Computed values

## non-crystalline In-Zn oxide of metal composition In:Zn = 2:1, O atom (bonded to 3 In and 1 Zn; 3.15 Å from the defect) at interstitial H (charge +1; as a hydroxyl; nearest metals Zn at 2.4 Å, In at 2.6 Å, In at 2.8 Å, In at 2.8 Å and In at 3.4 Å)
r²SCAN results
remark: not checked against measurements; a learned potential made the glass; includes a lasting rearrangement of the glass; without the cell's charged background, about 0.2 eV higher per unit of positive charge; with the core hole its sign may differ
O 1s XPS binding energy shift (initial-state approximation) referenced to the mean of all O sites in the defect-free film: -0.24 eV
initial-state oxygen 1s core-electron binding energy minus that of the same atom without the defect: 0.08 eV

## B1 magnesium oxide, substitutional Ti impurity at the Mg site complexed with a substitutional Sc impurity at the Mg site, charge 0, spin 3/2, about C2v symmetry, nucleus: O with 5 Mg at 2.09 to 2.14 Å and 1 Sc at 2.13 Å, 3.55 Å from the atom with the most spin, mean of 2 alike
DD-PBE0 on HSE06 geometries results
a_iso(¹⁷O): -0.66 MHz
anisotropic part b of the ¹⁷O hyperfine interaction (A∥ = a_iso + 2b): -0.46 MHz
nuclear quadrupole coupling constant of ¹⁷O: 0.54 MHz
Voronoi spin population of the atom: 0.012 electrons

## SiH2I adsorbed on Si-terminated PtSi(011) (axes b < a < c) precovered with 5.1 F per nm², supercell area of 1.58 nm²
rev-vdW-DF2 results
remark: this method missed its lab check on clean surfaces
E_f [SiH4(g)/HI(g)/H2(g) reference]: -1.18 eV
shift in adsorption energy vs. the clean surface (positive if weaker): 0.61 eV

## polar orthorhombic (Pca21) ZrO2 with S on 1.56% of the anion sites, stress-free, Zr32O63S cell, single domain, axis 1 the long one and 3 along the polarization as counted from fluorite
r²SCAN+rVV10 results
remark: not checked against measurements
C11: 371 GPa
C22: 372 GPa
C33: 355 GPa
C23: 123 GPa
C13: 106 GPa
C12: 148 GPa

## bilayer of boron phosphide on MoSSe (S-Mo-Se from the bottom) in AbA Bc stacking, stacking written from the bottom layer up, anion sites capitalized, lattice mismatch fully accommodated by strain
r²SCAN+rVV10 results
remark: not checked against measurements
VBM at K relative to the vacuum level above: -5.372 eV
layer-resolved VBM weight (layer 1, numbered bottom to top): 2 %
layer-resolved VBM weight (layer 2, numbered bottom to top): 98 %
vacuum-aligned CBM at K (top-side vacuum reference): -4.294 eV
wavefunction weight on layer 1 from the bottom at the conduction band edge Ec: 9 %
wavefunction weight on layer 2 from the bottom at the conduction band edge Ec: 91 %

## non-crystalline SiO2 carrying 4.1 fluorine atoms per nm² of surface, intact adsorbed Hf(OMe)4, adsorption density 0.69 nm⁻²
r²SCAN on r²SCAN+rVV10 geometries results
remark: one small patch, and a learned potential made the glass; the surface is metastable, as it has a lower form; at best metastable, as a reacted form is lower
vacuum-level shift upon adsorption (vs. the adsorbate-free surface): -1.05 eV

## initially bare cubic TaN(100), after adsorbing 15.6 F per nm², removal of one surface atom as TaF(g), 0.77 nm² cell
RPBE//r²SCAN+rVV10 results
remark: not checked against measurements; a rebuilt layer, which a real surface needn't reach; an upper bound; r2SCAN+rVV10's magnetism here may be an artefact; the slab may be too thin; the starting surface has a lower form
minimum removal energy over the sites sampled, any ligands coming from the surface: 6.68 eV

## V_Ga near the interface of Al2O3 with the As-terminated (001) face of In0.5Ga0.5As, 8.3 Å into the In0.5Ga0.5As from interface 1, the upper As-terminated (001) face of In0.5Ga0.5As against Al2O3, site bonded to 4 As
r²SCAN results
remark: one site in one model; shallow levels aren't counted; the defect moves or rebonds away from this site
q (E_VBM ≤ EF ≤ E_CBM, In0.5Ga0.5As): 1 e

## alpha-aluminum oxide [R-3c, no. 167], substitutional Zn impurity at the Al site complexed with a substitutional C impurity at the Al site, charge +3, spin 3/2, about C3 symmetry, nucleus: O with 3 Al at 1.86 to 1.94 Å, with the most spin, mean of 3 alike
r²SCAN on HSE06 geometries results
remark: a state with opposed spins is lower; the ground state is unsure; in a test radical the isotropic part was over 25% off the all-electron value
a_iso(¹⁷O): -29.2 MHz
anisotropic part b of the ¹⁷O hyperfine interaction (A∥ = a_iso + 2b): -37.1 MHz

## reaction 21/2 [AlH(CH3)2]2(g) + 3 [CuI]3(g) → Cu9Al4(s) + 8 Al(CH3)3(g) + 9 Al(CH3)2I(g) + 21/2 H2(g)
optB88-vdW//rev-vdW-DF2 results
remark: this method missed its lab check, putting depositions too far uphill
ΔE_elec of reaction: -3.31 eV
Gibbs free energy of reaction at 200 °C and 1 bar partial pressure of each gas: -13.36 eV
Gibbs free energy of reaction at 300 °C and 1 bar partial pressure of each gas: -15.29 eV
Gibbs free energy of reaction at 400 °C and 1 bar partial pressure of each gas: -17.23 eV

## the reaction WF6* → WF5* + F* on Si-terminated tetragonal WSi2(112) precovered with 18.5 W per nm², 1.24 nm² cell
harmonic transition-state theory on r²SCAN+rVV10//rev-vdW-DF2 results
remark: the same calculation in rev-vdW-DF2 missed its lab check on clean surfaces' barriers; an adsorbed state may be short-lived; it may split as it lands; the layer is metastable; only an estimate, as no saddle converged; may be too fast, as any rise to the separated fragments isn't counted
log10(kf/s⁻¹) at 200 °C: 12.2
log10(kf/s⁻¹) at 300 °C: 12.3
log10(kf/s⁻¹) at 400 °C: 12.4

## an O vacancy near the interface of amorphous Al2O3 on SnO(001), 2.8 Å into the SnO from interface 2, at a site bonded to 4 Sn
TASK results
remark: one site in one model; one charge is only metastable; the same calculation in HSE06 missed its lab check
+1/0 CTL relative to the SnO VBM: -0.08 eV

## amorphous indium gallium zinc oxide with an atomic ratio of In:Ga:Zn = 3:2:1, O atom (bonded to 2 In and 1 Ga; 2.92 Å from the defect) at interstitial H (charge +1; as a hydroxyl; nearest metals In at 2.6 Å, In at 2.7 Å, In at 2.7 Å, Ga at 2.8 Å and In at 3.0 Å)
r²SCAN results
remark: such values missed their lab check; a learned potential made the glass
NQCC C_Q for ¹⁷O: 5.30 MHz
asymmetry ηQ of the quadrupole coupling tensor: 0.62

## interstitial H near the interface of SiO2 on relaxed Si0.25Ge0.75(001), 8.6 Å into the Si0.25Ge0.75 from interface 1, bonded to 1 Ge + 1 Si at charge +1, bonded to 1 Si at charge -1, Fermi level at the VBM of Si0.25Ge0.75, against H2 molecules
HSE results
remark: one site in one model; not checked against measurements
E_f (q = +1): 1.14 eV
E_f (q = 0): 1.75 eV
E_f (q = -1): 1.80 eV

## the reaction AlH(EtCp)* → AlH* + (EtCp)* on Al-terminated NiAl(100)
rev-vdW-DF2 results
remark: this method missed its lab check; an adsorbate's ring lies on the surface, and has nearly left its metal; the barrier may be far too high, as the path may not begin at the reactant's lowest pose; no saddle, as the path falls straight to the products
barrier along the proposed path, relative to the adsorbed reactant: 0.59 eV

## CH2CH2I on Mo(110) with 5.3 preadsorbed I atoms per nm², supercell area of 1.12 nm²
r²SCAN+rVV10//rev-vdW-DF2 results
remark: the same calculation in rev-vdW-DF2 missed its lab check on clean surfaces; the layer rearranges into a higher form than its reference, and a lower one may exist; an adsorbed state may be short-lived
shift in adsorption energy vs. the clean surface (positive if weaker): 0.66 eV

## PF3* → PF2* + F* on Pt(111)
harmonic transition-state theory on r²SCAN+rVV10//rev-vdW-DF2 results
remark: the same calculation in rev-vdW-DF2 missed its lab check on barriers
log10(kf/s⁻¹) at 200 °C: -1.9
log10(kf/s⁻¹) at 300 °C: 0.7
log10(kf/s⁻¹) at 400 °C: 2.5
log10 of the reverse rate coefficient in s⁻¹ per surface site at 300 °C, for unit coverages of the reacting species: 8.6
log₁₀ of the surface reaction probability per collision from the gas phase at 300 °C: 0.0

## single Y atom on freestanding 1T-PtS2 monolayer with two S vacancies at nearest sites on opposite faces, where the atom settles on the sheet
r²SCAN+rVV10 results
remark: this method missed its lab check
distance from the sheet's mid-plane: 1.54 angstrom

## Al2O3/GaN(0001), Ga atom (bonded to 4 N at 1.91 to 2.05 Å; 3.2 Å from the defect's centre; 4.3 Å into the GaN from the interface at the N face (000-1) of GaN) at a Ga vacancy (charge +3; 4.2 Å into the GaN from the interface at the N face (000-1) of GaN) in a stack
r²SCAN ΔSCF on HSE06 geometries results
remark: atoms' shifts narrowly missed their lab check; one small model of the interface; the glass has partly ordered; atoms move off their sites; not converged with the cell's size
ΔEB(Ga 2p) relative to the same atom in the defect-free system: 0.82 eV

## non-crystalline Ga-Zn oxide of metal composition Ga:Zn = 5:1, O atom (of those within 4 Å) whose 1s level changes most at an O vacancy (charge +2)
HSE06 on r²SCAN geometries results
remark: such values missed their lab check; a learned potential made the glass; some sites include a lasting rearrangement of the glass
mean magnitude of the ¹⁷O quadrupolar coupling constant C_Q over 35 sites: 5.53 MHz
unsigned ¹⁷O QCC (C_Q), min. over 35 sites: 2.52 MHz
largest absolute ¹⁷O quadrupole coupling constant C_Q among 35 sites: 7.61 MHz
variability (1 SD) in the magnitude of the ¹⁷O QCC (C_Q) across 35 sites: 1.42 MHz
¹⁷O NMR quadrupolar coupling magnitude abs(C_Q), averaged over the 6 sites with 2 O–Ga and 1 O–Zn bonds each: 5.76 MHz
mean abs(C_Q) of ¹⁷O over 20 sites coordinated by 3 Ga: 6.31 MHz

## gas-phase dissociative ionization e⁻ + CoCl2(NCMe) → CoCl(NCMe)⁺ + Cl + 2 e⁻, NCMe: acetonitrile
CCSD(T)//ωB97X-D3(BJ) results
remark: not checked against measurements
thermochemical threshold Eth(0 K): 10.64 eV

## product complex of the gas-phase ligand exchange Sb(N(CH3)2)3 + Al(CH3)3 → Sb(N(CH3)2)2(CH3) + Al(N(CH3)2)(CH3)2, multiplicity = 1
ωB97X-D3(BJ) results
r_Sb–N (bond cleaved in the reaction): 2.65 angstrom
MBO of the Sb–N bond that breaks in the reaction: 0.23
r_Al–C (bond cleaved in the reaction): 3.71 angstrom
MBO of the Al–C bond that breaks in the reaction: 0.03
d(Sb–C) for the bond formed by the reaction: 2.13 angstrom
Sb-C Mayer bond order (bond formed by the reaction): 1.10

## the reaction SiHI2* → SiHI* + I* on Ru/Si-terminated CsCl-type RuSi(110) precovered with 14.4 Si per nm², 0.97 nm² cell
rev-vdW-DF2 results
remark: this method missed its lab check on clean surfaces' barriers; the surface itself rearranges
reverse reaction barrier with respect to separately adsorbed products: 0.53 eV

## non-crystalline Ga-Zn oxide of metal composition Ga:Zn = 2:1, Ga atom (bonded to 4 O at 1.79 to 1.92 Å) (the lower in coupling of 2 such), undefected host, quenched structure no. 7
HSE06 on r²SCAN geometries results
remark: such values missed their lab check; a learned potential made the glass
⁷¹Ga quadrupole coupling C_Q (eQV_zz/h): -21.3 MHz

## Si-substituted cubic BN (F-43m) ([Si] = 2.7×10²¹ cm⁻³, 3.12% of B sites), periodically repeated neutral dopants, lattice constants fixed at the undoped r2SCAN values, no SOC
LAK on r²SCAN geometries results
remark: the same calculation in HSE06 missed its lab check
calculated doped-minus-undoped band gap difference using the host-like band edges: -0.224 eV

## the reaction Co(Me-amd)2* → Co(CH3NC(CH2)NCH3)(Me-amd)* + H* on Si-terminated CoSi2(111) precovered with 8.1 Cl per nm², 1.49 nm² cell, Me-amd: N,N'-dimethylacetamidinate
rev-vdW-DF2 results
remark: this method missed its lab check on clean surfaces' barriers; the surface itself rearranges; the clean surface was searched harder than the layer; it binds differently on the clean surface
coverage-induced shift of the transition-state energy from its clean-surface value, both relative to the gas phase: 4.18 eV

## (110)-oriented ZnF2 surface, ligand transfer F* + NbCl5 → Cl* + NbFCl4, which hands Cl to a top Zn atom (originally bonded to 5 F), 1.65 nm² supercell
r²SCAN+rVV10 results
remark: not checked against measurements; the product has a lower form
energy change from the most tightly bound state found to the separated products: 2.04 eV

## Si2N2O (disilicon dinitride oxide) [Cmc21, no. 36], N vacancy complexed with a substitutional C impurity at the N site, most stable geometry for each charge state
r²SCAN results
remark: the pair may not be bound; not checked against measurements
trap level Et − Ev (-1/-2): 3.88 eV
∂(ε(-1/-2) − E_VBM)/∂P: 35 meV/GPa
pressure coefficient of EC − ε(-1/-2): 31 meV/GPa

## surface-fluorinated bixbyite In2O3(111) (F coverage: 3.4 atoms/nm²), ligand transfer F* + AlCl(CH3)2 → Cl* + AlF(CH3)2, which hands Cl to a top In atom (originally bonded to 3 O and 3 F), 1.78 nm² supercell
r²SCAN+rVV10 results
remark: the reagent may bind far more strongly at the surface's O
ΔZPE_ads (before reaction): 0.02 eV

## CH3 adsorbate on the CoAl(110) slab with mixed Al–Co termination and a pre-existing adlayer of 4.4 AlCl units per nm², supercell area of 0.91 nm²
rev-vdW-DF2 results
sum of net atomic Bader charges over the adsorbate: -0.55 e
ΔΦ (after minus before adsorption): -0.21 eV
highest adsorbate normal-mode frequency (harmonic approximation): 2865 1/cm

## non-crystalline In-Zn oxide of metal composition In:Zn = 1:3, Zn atom (bonded to 4 O; 3.27 Å from the defect) at an O vacancy holding two H (charge +2; as one H on metal and a hydroxyl; the missing O was bonded to 4 Zn; nearest metals Zn at 1.9 Å, Zn at 1.9 Å, Zn at 2.1 Å, Zn at 3.2 Å and Zn at 3.4 Å)
HSE06 on r²SCAN geometries results
remark: such values missed their lab check; a learned potential made the glass; the sign means little, as η is near 1
⁶⁷Zn quadrupole coupling constant (C_Q): 13.0 MHz

## amorphous indium gallium zinc oxide with an atomic ratio of In:Ga:Zn = 3:1:1, O atom (bonded to 1 In and 2 Ga; 3.82 Å from the defect) at interstitial H (charge -1; as a hydroxyl; nearest metals Ga at 2.5 Å, In at 2.7 Å, Ga at 2.7 Å, In at 2.9 Å and Ga at 3.1 Å)
LAK on r²SCAN geometries results
remark: such values missed their lab check; a learned potential made the glass; it may ionize in a larger cell; metals trap two of the electrons, and in HSE06 such forms are almost never as stable as charge +1; includes a lasting rearrangement of the glass
NQCC C_Q for ¹⁷O: 4.18 MHz